We ran r2SCAN on vacancy-mediated migration of hafnium in WSi2 [I4/mmm] (on W's site, paired with a vacancy of W) and found that its Hf magnetic moment at the saddle point is 0 Bohr magnetons, its relaxation volume at the saddle point is 14.0 Å³, its shortest Hf–Si separation in the transition-state geometry is 2.52 Å and its shortest Hf–W separation in the transition-state geometry is 3.17 Å.